{"formula": "ordered NiGe0.5Si0.5", "sg": "Pmc21", "case": "-3% biaxial strain in the (001) plane", "xc": "GGA-PBEsol", "longest Ni–X distance (X = first-shell neighbor) [Å]": 2.792, "out-of-plane strain normal to (001) [%]": 3.766}
{"formula": "beta-Sn3N4", "xc": "PET-OMAD-S+D3(BJ) (machine-learned potential)", "remark": "without LO-TO splitting", "highest phonon wavenumber at q = 0 (without LO–TO splitting) [cm^-1]": 772}